Simulation summary

Crystal, Space group, Case, Functional, Remark, Result
single gas-phase pair of neutral Ge and Cd atoms, -, lowest-energy spin-unrestricted solution found, scalar-relativistic r2SCAN, -, ⟨S**2⟩ at r = 0.8 Å 0.00; ⟨S**2⟩ at r = 0.9 Å 0.00; ⟨S**2⟩ at r = 1 Å 2.01; ⟨S**2⟩ at r = 1.1 Å 2.01; ⟨S**2⟩ at r = 1.2 Å 2.01; ⟨S**2⟩ at r = 1.3 Å 2.01
amorphous HfO2 film surface with an areal OH density of 6.7/nm², -, "reaction O-H* + MoCl5 → O-MoCl4* + HCl at a full inhibitor layer of 3-hexyne (bound by hexyne + H* → C6H11*; 2.5 per nm²), supercell area 1.19 nm², p_gas = 10 Pa", transition-state theory on HSE06-D3(BJ)//r2SCAN+rVV10, "not checked against measurements; an unconfirmed saddle; one patch of a glass that a learned potential made; the adsorbed precursor is ionized, so this holds only at about one per cell; with estimated vibrations", "Arrhenius activation energy at 400 °C, relative to the adsorbed state 0.90 eV; log k (base 10, k in s⁻¹) for the surface reaction from the adsorbed state at 400 °C 5.1"
"bare Si(100), with buckled dimers (p(2×2)) versus amorphous Si3N4 with 4.3 NH2 and 4.3 NH per nm²", -, "initial uptake of PH3 with no inhibitor, precursor pressure of 10 Pa", transition-state theory on HSE06-D3(BJ)//r2SCAN+rVV10 (no better than guessing on published processes), "r2SCAN+rVV10 missed its lab check on sticking probabilities; first steps on ideal surfaces, not a film's selectivity; one patch of a glass that a learned potential made; the limits are for a further step that takes 1 s or no time; the slab has a lower form; this approach missed its lab check on selectivity; uptake on Si3N4 may be too low; uptake on bare Si may be too low", "lower limit of log₁₀[r_uptake(bare Si)/r_uptake(Si3N4)] at 400 °C 8.7; lower limit of log₁₀[r_uptake(bare Si)/r_uptake(Si3N4)] at 500 °C 6.5; lower limit of log₁₀[r_uptake(bare Si)/r_uptake(Si3N4)] at 600 °C 4.4; upper-bound log10 relative uptake rate on clean, unpassivated Si with respect to Si3N4 at 400 °C 16.0; upper-bound log10 relative uptake rate on clean, unpassivated Si with respect to Si3N4 at 500 °C 16.1; upper-bound log10 relative uptake rate on clean, unpassivated Si with respect to Si3N4 at 600 °C 15.4"
aqueous cleavage of the Si-O bond of Si(OPO(OH)2)(OSiH3)2-OSiH3 (a cluster model of SiO2) by F⁻, -, "3 additional explicit water molecules, 1 M etchant, associative mechanism", ωB97M-V/SMD//B3LYP-D4, this method missed its lab check, "electronic complexation energy (reactant complex minus separated reactants) -89.7 kJ mol⁻¹; TS1 electronic energy relative to infinitely separated reactants (Si-F bond forming, H transferring) -84.8 kJ mol⁻¹; electronic energy of the adduct intermediate relative to the separated reactants -110.6 kJ mol⁻¹; relative electronic energy of transition state 2 (Si-O scission and H transfer, separated reactants as zero) -77.8 kJ mol⁻¹; electronic energy of the product complex relative to the isolated reactants -94.5 kJ mol⁻¹"
aqueous [La(H2PO4)(H2O)8]²⁺, -, "tricapped trigonal prismatic, singlet, ligand bound by 1 phosphoryl O, protonated at phosphoryl O ×2; ligand, in any protonation state: phosphate", B3LYP-D4/C-PCM with no outer waters, -, bond length from La to the ligand's phosphoryl O 2.538 Å; shortest La–O(water) distance 2.654 Å; longest La–O(H2O) bond 2.697 Å
Si(100) (2×1) reconstructed surface with every dimer atom capped by one H, -, "reaction Si-H* + Ru(EtCp)(dmpd) → Si-Ru(dmpd)* + EtCpH (with further changes of bonds; Ru(EtCp)(dmpd) = (2,4-dimethylpentadienyl)(ethylcyclopentadienyl)ruthenium), supercell area 1.18 nm², p_gas = 10 Pa", transition-state theory on rev-vdW-DF2//r2SCAN+rVV10, this method missed its lab check on sticking probabilities; a lower path may exist; crowded by its periodic images; the saddle covers only part of the step; with estimated vibrations, "log k (base 10, k in s⁻¹) for the surface reaction from the adsorbed state at 250 °C -1.5"
C54 TiSi2, "Fddd, No. 70", Si antisite on the Ti site, r2SCAN meta-GGA, not checked against measurements, lowest eigenvalue of the elastic dipole tensor (positive for lattice expansion) -4.6 eV; intermediate eigenvalue of the elastic dipole tensor (positive for lattice expansion) 0.6 eV; largest principal value of the elastic dipole tensor (positive for lattice expansion) 5.6 eV
gas-phase reaction FeBr → Fe + Br, -, -, ωB97M(2)//PBE0-D3(BJ), a ground state's spin is unsure, ΔH_diss(298 K) of the bond 290.3 kJ mol⁻¹
CH3OH* → CH2OH* + H* on Cp-precovered Mo(110) (2.3 Cp/nm²), -, periodic surface cell of 1.75 square nanometres, harmonic transition-state theory on rev-vdW-DF2, this method missed its lab check on clean surfaces' barriers; any barrier to entering the layer is left out, "base-10 logarithm of the reaction probability per incident gas molecule at 300 °C, if not blocked by the layer -3.2"
InGaZnO4 in a low-density amorphous state at 5.53 g/cm³, -, "O atom (bonded to 3 In and 1 Zn at 1.97 to 2.27 Å), non-defective cell, melt-quench realization 3", r2SCAN with semicore states, such values missed their lab check; a learned potential made the glass, ¹⁷O quadrupolar coupling constant C_Q 1.40 MHz
Ta(NH)I2 adsorbed on (10-11)-oriented ε-TaN terminated by nitrogen atoms, -, -, rev-vdW-DF2, this method missed its lab check, "formation energy relative to Ta(s), HI(g), NH3(g) and H2(g) -5.85 eV"
beta-WP2, -, "r2SCAN-relaxed structure, a < c < b", r2SCAN meta-GGA, -, "(ρ₀λ)_a, constant mean free path 38.2 ×10⁻¹⁶ Ω m²; resistivity–mean free path product for transport along b, constant-λ approximation 75.1 ×10⁻¹⁶ Ω m²; product of bulk resistivity and electron mean free path for current along c, with constant mean free path 31.0 ×10⁻¹⁶ Ω m²; ρλ (constant λ, from direction-averaged σ) 41.8 ×10⁻¹⁶ Ω m²"